First-principles data

silver tetracyanoborate [No. 215] by r²SCAN → electron effective mass 2.55 electron masses
CaB2F8 [No. 164], +1.6% isotropic strain within the (0001) plane by LDA → electron effective mass 1.00 electron masses
perovskite potassium nickel trifluoride, +1.5% biaxial strain parallel to (001), zero out-of-plane strain by r²SCAN (remark: doubtful) → electron effective mass 2.40 electron masses
TiNBr [R-3m], -0.75% biaxial strain in the (0001) plane by rev-vdW-DF2 → electron effective mass 1.34 electron masses
InGa4AlN6 [No. 143] by MVS → electron effective mass 0.20 electron masses
Ni2ZrSnO6 [R3], spins ferromagnetic by sX-LDA → electron effective mass 0.40 electron masses
CH4N2Se [No. 26], shear strain of +3.6% between the [100] and [001] directions by rVV10 → electron effective mass 2.24 electron masses
calcite-type indium orthoborate, -1% uniaxial strain parallel to [1-100] by LDA → electron effective mass 0.47 electron masses
urea (CH4N2O) [No. 113], under an applied pressure of 6 GPa by r²SCAN+D3(BJ) → electron effective mass 0.74 electron masses
BiAlB2O6 [No. 5], shear strain of +3.38% between the [100] and [010] directions by LDA → electron effective mass 0.84 electron masses
tungsten(VI) oxide [No. 60] by TASK → electron effective mass 0.43 electron masses; vs experimental value: WO3 (P21/c): electron mass 0.9 m_e (298 K, approximate value)
K2BaMnV2O8 [No. 164] by EV93 → electron effective mass 1.88 electron masses